First-principles data

HSE predicts that a slab model of the (010) surface of ordered Mg0.2Cd0.8Se (about 9 Å thick ({110} on the underlying cubic axes), with S for the outermost Se) has an EA of 3.91 eV.

GGA-PBEsol gives rhombohedral NiGeO3 in R-3 (remark: without LO-TO splitting) a highest optical phonon frequency at Γ of 648 cm⁻¹.

SevenNet-0 (machine-learned potential) gives a sheet of GeO in Pmn21 (1 layer) (remark: doubtful: it includes the strain energy of another functional's geometry) an E_f of -1.20 eV per atom.

r²SCAN+rVV10 gives an oxygen dopant on a nitrogen site (ON) in rhombohedral Zr2Hf3C4N in R-3m (1 in 4) an electronic density of states near the Fermi level (within about 0.4 eV) of 0.185 states/eV per atom.

OFR2 predicts that a neutral palladium vacancy (VPd) in cubic Ti-Pd-Ni compound TiPdNi4 in F-43m (24-atom cell, from the pure elements) (remark: doubtful: it includes the strain energy of another functional's geometry) has a ΔEf of 2.42 eV.

HSEsol predicts that rhombohedral ordered Sn0.5Ge0.5Se0.5Te0.5 in R3m has a computed minimum direct energy gap of 0.672 eV.

r²SCAN gives a molybdenum dopant on a vanadium site (Mo_V) in cubic V-W compound VW in Pm-3m (1 in 16) a substitution energy of -0.13 eV.

GW (G0W0 from r²SCAN) gives an aluminum dopant on a gallium site (AlGa) (site 3 of 4) in orthorhombic ordered GaAs0.5Sb0.5 in Pmn2_1 (1 in 16) a computed largest energy gap near the Fermi level of 0.874 eV and a computed ε(lowest unoccupied) − ε(highest occupied) of 0.874 eV. When undoped GaAs0.5Sb0.5 (alloy, F-43m) is measured, the band gap is 0.81 eV.

HSE predicts that a neutral gold vacancy (VAu) in tetragonal Au-Ag-Sn compound Au4Ag4Sn in I4/mmm (27-atom cell, from the pure elements) (remark: doubtful: it includes the strain energy of another functional's geometry) has a ΔEf of 0.61 eV.

r²SCAN gives tetragonal yttrium tantalum bismuth oxide (Y2TaBiO8) in I-4m2 an energy relative to the composition-weighted average of YBiO4 and YTaO4 in their I41/amd forms of 8.616 meV atom⁻¹.

LAK gives neutral hydrogen in an interstitial position (H_i) in tetragonal platinum silver silicide (Pt5AgSi) in P4/mmm (28-atom cell, from the pure elements) (remark: doubtful: it includes the strain energy of another functional's geometry) a ΔEf of 0.40 eV.

HSE gives a rhombohedral Ca-Ag-Zn-Ga compound CaAg4ZnGa2(10-10) slab in R-3m (5.1 Å film) a computed band gap of 0.00 eV.